First-principles data

[SevenNet-0+D3(BJ) (machine-learned potential)] H2Cd2O2BrCl [P3m1], (11-20) surface, 5.5 Å film: surface energy per unit area = 0.5 J m-2
[SevenNet-l3i5 (machine-learned potential)] ordered Hf0.5Zr0.5O2(100) slab [Pmmn], 7.1 Å thick film: surface energy per unit area = 0.9 J m-2
[PET-OMat-S (machine-learned potential)] W3Ag [Pm-3m], (111) surface, 9.2 Å film: surface energy per unit area = 2.2 J m-2
[DFT (PBE)] In1 O3 Sc1(10-10) slab [P63/mmc], 6.0 Å thick film: surface energy per unit area = 0.9 J m-2
[DFT (PBEsol)] hafnium oxide(100) slab [P42/nmc], 5.3 Å thick film: surface energy per unit area = 1.9 J m-2
[DFT (PBE)] Cr1 Nb1 P2 W2(110) slab [P4mm], 4.5 Å thick film (remark: doubtful): surface energy per unit area = 1.7 J m-2
[DFT (PBE)] MgZn3O4 [Amm2], (010) surface, 4.0 Å film: surface energy per unit area = 2.6 J m-2
[PBE+D3(BJ)] α-quartz silica(10-10) slab, 11.4 Å thick film (remark: doubtful: it includes the strain energy of another functional's geometry): surface energy per unit area = 2.6 J m-2 [experimental value: surface energy 1.03 J/m² (quartz, single crystal, (10-10) face, fracture surface energy)]
[DFT (PBEsol)] MnP-type nickel monosilicide(001) slab [Pnma], 8.4 Å thick film (remark: doubtful: it includes the strain energy of another functional's geometry): surface energy per unit area = 2.2 J m-2
[DFT (PBE)] Re2 Ta1 Ti1(110) slab [Fm-3m], 8.9 Å thick film: surface energy per unit area = 3.0 J m-2
[DFT-LDA] NbMo2 [Fmmm], (100) surface, 7.9 Å film (remark: doubtful: it includes the strain energy of another functional's geometry): surface energy per unit area = 3.5 J m-2
[PET-OMat-S (machine-learned potential)] Rh5 Ru1(100) slab [C2/m], 11.3 Å thick film: surface energy per unit area = 2.4 J m-2